Simulation summary

amorphous InGaZnO4 of low density (5.53 g/cm³), In atom (neighbours O at 2.07, 2.08, 2.14, 2.17, 2.28 and 2.35 Å; nearest metal Zn at 2.90 Å; 3.81 Å from the defect) at interstitial H (charge 0; as H on metal; nearest metals Zn at 1.8 Å, In at 2.2 Å, In at 3.0 Å, Zn at 3.1 Å and Zn at 3.3 Å) by LAK on r2SCAN geometries (remark: a learned potential made the glass; the structure isn't a minimum in HSE06; this form is never the stable one in HSE06) → spin-up minus spin-down s-electron count in the atomic PAW sphere -0.002 electrons, atomic p spin population (PAW sphere) -0.002 electrons, d-orbital spin population in the atom's PAW sphere 0.001 electrons